[r²SCAN+rVV10] As4GeSn2 in No. 2: energy of formation = -0.05 eV/atom
[at 2090 nm, r²SCAN carried to HSE06's gap by Miller's rule] ordered Mg0.5Zn0.5S in No. 33, wavelength: 2090: largest phase-matched effective d at 2090 nm = 0.27 pm/V, phase-matched d²/n³ at 2090 nm = 0.01 pm²/V², powder's d at 2090 nm = 1.70 pm/V, largest d for like polarisations at 2090 nm = 3.10 pm/V